When Ag3In3PbSb [Pm] is calculated with r2SCAN, the ⟨dNN⟩ (Pb site, 10-fold coordination) is 3.354 angstrom.